First-principles data

[HSE] Ti15VO24 (P1, No. 1): formation energy = -3.05 eV/atom
[r2SCAN+U] Ruddlesden-Popper K3Mn2F7: volume = 15.7 Å³/atom
[r2SCAN+rVV10] Ba3In2WO9 (P-3m1): bulk modulus = 148 GPa
[r²SCAN] Sc2Tc3Fe (P6_3/mmc, No. 194): volume = 16.3 Å³/atom
[the RPA on formation and cohesion (on r2SCAN's orbitals)] Ba5Hg (C2/m, No. 12): cohesive energy by the RPA = 1.72 eV per atom, formation energy by the RPA = -0.154 eV per atom
[r²SCAN] rock-salt GaP (Fm-3m), (311) surface (remark: perhaps lowered by a distortion): surface energy = 0.17 J/m2 [experiment: GaP (zinc-blende, F-43m): surface energy = 1.9 J/m² ((110) face)]
[r2SCAN+U] Ba3FeNb2O9 (P-3m1): density = 6.37 g/cm³, energy above competing phases = -25 meV/atom
[r2SCAN+U] Li3CrO4 (P2_12_12_1, No. 19): formation energy = -2.17 eV/atom
[r²SCAN] Zr4CN3 (R-3m, No. 166): magnetic moment = 0.00 μB/atom
[r2SCAN+rVV10] Ag2BeSnS4 (I-42m): calculated band gap = 0.77 eV
[HSE] BaMg2S3 (Immm, No. 71): calculated least direct gap = 3.34 eV
[r2SCAN+rVV10] Bi3InSe6 (Pm): shear modulus = 18 GPa, Young's modulus = 46 GPa
[r²SCAN] Fe3Pd13 (Amm2), (111) surface: surface energy = 1.55 J/m2
[r2SCAN+rVV10] In3AsP2 (Cc): bulk modulus = 67 GPa
[diffusion Monte Carlo on cohesion (with LDA's fixed nodes, against r2SCAN)] Ca5B4SeO14 (P4/mnc): correction by diffusion Monte Carlo to the cohesive energy = -0.06 eV per atom
[r2SCAN+U] BaMgCrF7 (P2_1/c, No. 14): volume = 12.9 Å³/atom